With r²SCAN, we obtain for C substituting for Al in cubic aluminum monophosphide (charge +1) a distance from C to P (the 4 nearest P) of 1.99 Å and a stretching force constant between C and P (the 4 nearest P) of 4.1 eV/Å².